Simulation summary

## RuRhAlSi (space group F-43m)
PBEsol results
elastic tensor component C44: 95.31 GPa
Poisson's ratio (Hill): 0.316
longitudinal sound speed in the polycrystalline material: 6.667 km s⁻¹
shear sound speed (polycrystalline): 3.460 km s⁻¹
θ_D from the mean sound velocity: 494.4 K

## (10-10) ZrPd4Al3 surface (space group R-3m), 6.3 Å film
HSEsol results
work function φ: 3.95 eV

## Ru2InSn (space group P4/mmm), neutral Sn vacancy, 32-atom cell, from the pure elements
PBEsol results
remark: doubtful
E_f: 3.42 eV

## RbBS3 (space group P2_1/c), Rb-site K, 1 in 8
HSE06 results
substitutional energy: 0.10 eV

## (010) Ag3SF2 surface (space group Immm), 4.9 Å film
r2SCAN+SOC results
remark: doubtful: it includes the strain energy of another functional's geometry
E_surf: 0.42 J m⁻²

## Co7Ge2Si2 (space group P3m1), neutral Co-site vacancy (V_{Co}) (site 2 of 7), 33-atom cell, from the pure elements
MACE-MPA-0 (machine-learned potential) results
E_f: 0.65 eV

## K3CrO8 (space group I-42m)
PBEsol+U results
theoretical largest E_g near the Fermi energy: 2.074 eV
theoretical gap between the highest occupied and lowest unoccupied levels: 2.074 eV

## Sr2Au4Ge3As (space group P-4m2), neutral Ge-site vacancy (V_{Ge}) (4-fold site), 30-atom cell
PBEsol results
DOS within ~0.4 eV of E_F: 0.387 states/eV per atom

## BaH4O2Br2 (space group C2/c)
r2SCAN results
theoretical largest E_g near the Fermi energy: 5.159 eV
theoretical gap between the highest occupied and lowest unoccupied levels: 5.159 eV

## CdO, (101) film, about 10 Å thick, with Zn for the outermost Cd
r2SCAN results
E_vac − E_CBM: 4.74 eV

## Ga8Se3S5 (space group P3m1), neutral Se vacancy (site 2 of 3), 48-atom cell, from the pure elements
PET-OMat-S+D3(BJ) (machine-learned potential) results
E_f: 2.37 eV

## Au8Ag3Al2 (space group Cmmm), Sn at the Al position (Sn_{Al}), 1 in 4
N12 results
DOS within ~0.4 eV of E_F: 0.321 states/eV per atom